Simulation summary

| Crystal | Space group | Functional | GaAlGeO5–GaAlSiO5 mixing energy (Pc endmembers as reference) [meV/atom] |
|---|---|---|---|
| ordered GaAlSi0.5Ge0.5O5 | P1, #1 | MACE-MPA-0 (machine-learned potential) | 1.083 |